DFT results

With rev-vdW-DF2, we obtain for CH2CH adsorbed on Ru(10-15) a shortest bond from adsorbate C to surface Ru of 2.09 Å, a shortest bond from adsorbate H to surface Ru of 1.82 Å, a longest C-H bond length within the adsorbate of 1.22 Å and a C-C bond length within the adsorbate of 1.49 Å. Calculations on acetic acid adsorbed on bare RuAl(110) (coverage 1.00 per nm², intact) with rev-vdW-DF2 yield a shortest bond from adsorbate C to surface Ru of 2.10 Å.